Calculations on the reaction [C3H4F3S]* + Hf(NMe2)4 → NMe2* + [C3H4F3S]Hf(NMe2)3 (Hf(NMe2)4 = tetrakis(dimethylamido)hafnium) at a full inhibitor layer of CF3C2H4SH (bound by CF3C2H4SH + OH* → C3H4SF3* + H2O; 3.3 per nm²) on amorphous HfO2 with 6.7 OH per nm² (1.19 nm² cell) with HSE06-D3(BJ)//r²SCAN+rVV10 (remark: not checked against measurements; one patch of a glass that a learned potential made) yield a reaction energy (from the separated reactants to the adsorbed products) of -0.67 eV and a reaction energy (from the separated reactants to the separated products) of 0.19 eV.